CsYIn₂Cl₆ [R3] | PBEsol | mean high-frequency relative permittivity 3.383 | isotropically averaged refractive index n(λ → ∞) 1.839 | birefringence (ne − no) -0.034
RbKPdBr₄ [Pmmm], +1.12% shear deformation between [001] and [100] | PBEsol (remark: doubtful) | mean high-frequency relative permittivity 3.124 | isotropically averaged refractive index n(λ → ∞) 1.767